amorphous InGaZnO4 (cooled at 3 K/ps), O atom (bonded to 1 In, 2 Ga and 1 Zn; 2.44 Å from the defect) at interstitial H (charge -1; as H on metal; nearest metals Ga at 1.7 Å, Zn at 1.9 Å, Ga at 2.4 Å, Ga at 2.6 Å and Ga at 3.2 Å) by HSE06 on r2SCAN geometries (remark: such values missed their lab check; a learned potential made the glass; usually not the lowest form at this charge) → oxygen-17 quadrupolar coupling C_Q 0.79 MHz